Calculated properties

r2SCAN+rVV10 run on unsupported 2-cation-layer (010) slab cleaved from ferroelectric o-Hf0.5Zr0.5O2 (Pca21), polar axis along c, alternating Hf and Zr planes, clean surfaces (remark: not checked against measurements; it may have no barrier to the lower form; only metastable; the k-mesh can miss a band edge) finished: electron affinity (mean of both faces) = 3.23 eV
one-shot HSE06 on r2SCAN+rVV10 orbitals and geometries run on a free-standing (101) film of 4 cation layers cut from anatase (I41/amd) TiO2, 2×1 cell, with 1 × (O replaced by 2 Cl) on each face per 39 Å² cell (remark: not checked against measurements; one-shot gaps come out too wide in this compound; the k-mesh can miss a band edge) finished: electron affinity (mean of both faces) = 5.17 eV, calculated band gap (counting any surface states) = 3.91 eV